DFT results

Compound & Space group & Theory & Average vacancy-set energy [eV] \\
\hline
Bi3 Nd5 & P6$_{3}$/mcm & r2SCAN & 1.34 \\